Computed values

RbOH·H2O [Cmc21], self-trapped electron | r2SCAN meta-GGA (remark: no self-trapped carrier was found) | stabilisation energy of the self-trapped state 0.00 eV
Zr0.1Ti0.9S3 [P2_1/m, No. 11], random mixed crystal | HSE06 hybrid DFT | computed fundamental gap including spin–orbit effects 1.17 eV | computed minimum direct band gap 1.19 eV | computed bandgap bowing coefficient b 0.13 eV
monoclinic Bi2P4O13 [C2/c, No. 15], missing O atom, 8f position, fractional coordinates 0.11, 0.49, 0.39, synthesis conditions most favouring the defect | r²SCAN with HSE06 band edges | defect formation energy at mid-gap 1.08 eV
monoclinic V2O3(SeO3)2 [P2_1/c, No. 14], missing O atom, site multiplicity 4, Wyckoff letter e, coordinates 0.06 0.54 0.84 | DD-RSH-CAM (remark: further charges may be stable) | transition level ε(+2/0) measured from the VBM 2.81 eV | transition level ε(+2/0) measured down from the CBM 1.85 eV
orthorhombic Mg5In3 [Fmmm, No. 69], (111) surface, outermost layer half a layer of Mg, subsurface In, Mg and In | r2SCAN meta-GGA | E_vac − E_F 3.79 eV
bixbyite In2O3 [Ia-3], Si on In's site next to a vacancy of In | HSE06 hybrid DFT (remark: the host may rearrange around Si_In–v_In(+1)) | transition level ε(+1/−2) measured from the VBM 1.93 eV | transition level ε(+1/−2) measured down from the CBM 0.67 eV
AgInTeS [I-42d, No. 122], random mixed crystal | r²SCAN+rVV10 | formation enthalpy -0.42 eV atom⁻¹
orthorhombic Sr2ZnP2 [Ibam, No. 72], missing P atom | HSE06 hybrid DFT (remark: further charges may be stable) | transition level ε(+2/+1) measured from the VBM 0.26 eV | transition level ε(+2/+1) measured down from the CBM 1.14 eV